Calculated properties

Compound; Symmetry; Case; Theory; Result
AgCr2Te4; Fd-3m; (111) surface, ending in half a plane of Cr over Ag; r2SCAN+rVV10; surface relaxation Δz of the outer Cr atoms (relative to the slab center, outward positive) -0.36 Å
triclinic SrZnCrP2O8; P-1; (001) surface plane, top layer Sr, then O; r2SCAN+U; surface relaxation Δz of the outer Sr atoms (relative to the slab center, outward positive) -0.31 Å
LaScCu2Si2; P-3m1; (10-10) surface, ending in half a plane of LaSc over CuSi; DFT (r2SCAN); "surface relaxation Δz of the outer La atoms (relative to the slab center, outward positive) -0.22 Å; surface relaxation Δz of the outer Sc atoms (relative to the slab center, outward positive) -0.17 Å"
MnPd7; Cmmm; (041) surface, ending in MnPd7 over MnPd7; DFT (r2SCAN); "surface relaxation Δz of the outer Pd atoms (relative to the slab center, outward positive) -0.02 Å; surface relaxation Δz of the outer Mn atoms (relative to the slab center, outward positive) -0.06 Å"
tetragonal intermetallic YbGa2Al2; I4/mmm; (103) surface plane, top layer Al, then Ga; DFT (r2SCAN); surface relaxation Δz of the outer Al atoms (relative to the slab center, outward positive) -0.16 Å
Ba2InIrO6; Fm-3m; (110) surface, ending in 2 O over Ba2InIrO2; DFT (r2SCAN); surface relaxation Δz of the outer O atoms (relative to the slab center, outward positive) -0.16 Å
HfCuGa; P63/mmc; (0001) surface, ending in half a plane of Hf over CuGa; DFT (r2SCAN); surface relaxation Δz of the outer Hf atoms (relative to the slab center, outward positive) -0.32 Å
hexagonal hafnium cobalt germanide (HfCo6Ge6); P6/mmm; (0001) surface plane, top layer half a plane of Ge, then Ge; DFT (r2SCAN); surface relaxation Δz of the outer Ge atoms (relative to the slab center, outward positive) -0.18 Å
trigonal magnesium zinc sulfide (MgZnS2); P3m1; (11-20) surface plane, top layer MgZnS2, then MgZnS2; DFT (r2SCAN); "surface relaxation Δz of the outer Mg atoms (relative to the slab center, outward positive) -0.24 Å; surface relaxation Δz of the outer Zn atoms (relative to the slab center, outward positive) -0.52 Å"
tetragonal KBH4; P4_2/nmc; (100) surface plane, top layer H, then KBH2; DFT (r2SCAN); surface relaxation Δz of the outer H atoms (relative to the slab center, outward positive) -0.07 Å
triclinic Gd2CuS2O14Te2; P-1; (011) surface plane, top layer half a plane of O, then O, half a plane of S, O, half a plane of O and Gd; DFT (r2SCAN); surface relaxation Δz of the outer O atoms (relative to the slab center, outward positive) -0.13 Å
cubic intermetallic CeSn3; Pm-3m; (110) surface plane, top layer half a plane of Sn, then CeSn; DFT (r2SCAN); surface relaxation Δz of the outer Sn atoms (relative to the slab center, outward positive) -0.20 Å
Si2NCl5; P21/c; (010) surface, ending in Cl over Cl and Cl; r2SCAN+rVV10; surface relaxation Δz of the outer Cl atoms (relative to the slab center, outward positive) 0.00 Å
orthorhombic Ba3SiS5; Pnma; (011) surface plane, top layer S, then Ba; r2SCAN+rVV10; surface relaxation Δz of the outer S atoms (relative to the slab center, outward positive) -0.20 Å
tetragonal CuSrSF; P4/nmm; (101) surface plane, top layer S, then CuF; DFT (r2SCAN); surface relaxation Δz of the outer S atoms (relative to the slab center, outward positive) -0.12 Å
Ba4Y2Fe2O11; Pmc21; (010) surface, ending in O over 2 O; r2SCAN+U; surface relaxation Δz of the outer O atoms (relative to the slab center, outward positive) -0.35 Å